Simulation summary

We ran PET-OMat-S (machine-learned potential) on La8Y2Sb2SeS3 (space group C2/m) and found that its G_VRH is 17.75 GPa, its VRH Young's modulus is 47.49 GPa, its Poisson's ratio from the Hill-averaged bulk and shear moduli is 0.337, its polycrystalline P-wave velocity is 3.531 km/s, its polycrystalline shear wave velocity is 1.749 km/s and its Debye temperature ΘD from the average sound velocity is 187.0 K.